Ge, chromium substitutional (Cr_Ge), at the measured lattice, charge 0, spin 1, about Td symmetry, nucleus: Ge with 4 Ge at 2.44 to 2.45 Å, 4.01 Å from the atom with the most spin, mean of 12 alike by DD-PBE0 on HSE06 geometries (remark: may be spin-contaminated; the isotropic part lacks core polarization) -> isotropic hyperfine coupling A_iso of the ⁷³Ge nucleus -3.22 MHz, anisotropic ⁷³Ge hyperfine coupling constant b (A∥ = a + 2b) 0.29 MHz